{"compound": "cinnabar-type mercury(II) telluride", "system": "As on the Hg site (AsHg), 1/12 substitution", "method": "r2SCAN+SOC", "remark": "doubtful: it includes the strain energy of another functional's geometry", "substitution energy [eV]": 1.48}
{"compound": "Ta4N5", "space_group": "I4/m", "system": "Se on the N site (SeN) (5-fold site), 1/20 substitution", "method": "LDA", "remark": "doubtful: it includes the strain energy of another functional's geometry", "substitution energy [eV]": 5.19}
{"compound": "AuRhHf4", "space_group": "P4/mmm", "system": "Ti on the Hf site (TiHf) (13-fold site), 1/16 substitution", "method": "r2SCAN+SOC", "remark": "doubtful: it includes the strain energy of another functional's geometry", "substitution energy [eV]": 0.20}
{"compound": "Ti5P3", "space_group": "P63/mcm", "system": "vanadium on the Ti site (5-fold site), 1/20 substitution", "method": "r2SCAN+SOC", "remark": "doubtful: it includes the strain energy of another functional's geometry", "substitution energy [eV]": 0.81}